Calculated properties

According to DFT (LDA), Sn4P7N (R3) (remark: doubtful: it includes the strain energy of another functional's geometry) has a mixing energy relative to SnN2 and SnP2 in the Pa-3 structure of 54.29 meV atom⁻¹.